Computed values

Crystal  System  Theory  Remark  Result
bare rutile SnO2(110)  ordered monolayer of the alcohol C8H18O (R-OH → RO* + H*, R = octyl, H* on a surface anion), 3.11 molecules per nm², 2 per cell  rev-vdW-DF2  not checked against measurements; sensitive to the slab's thickness  grafting energy per molecule from the vapour onto the ungrafted surface (favourable when negative) -2.26 eV; area-normalised energy of reaction between the uncoated substrate and the vapour (negative when exothermic) -7.0 eV/nm²
bare Rh(111)  ordered monolayer of the amine C12H27N (R-NH2 → RNH2*, R = dodecyl), 4.6 molecules per nm², 2 per cell  r2SCAN+rVV10 on rev-vdW-DF2 geometries  not checked against measurements  grafting energy per molecule from the vapour onto the ungrafted surface (favourable when negative) -2.08 eV; bare-surface work function Φ0 5.25 eV